DFT results

| crystal | space group | case | functional | remark | result |
|---|---|---|---|---|---|
| WRuIr2 | P4/mmm, tetragonal | in the unit cell of WRuNi2 | DFT-PBEsol | - | N(E) within ~0.2 eV of EF 0.446 states/eV per atom; average vF 6.193 10⁵ m/s; intraband plasma frequency ωp (isotropic average) 6.660 eV; Drude ħω_p (ab-plane component) 6.524 eV; bare c-axis plasma frequency ωp,c 6.925 eV; orientation-averaged ρλ product 8.918 10⁻¹⁶ Ω m² |
| Al2Ga4As3Sb3 | P3m1 | - | DFT (r2SCAN) | without LO-TO splitting | ω_max(Γ) 342 1/cm |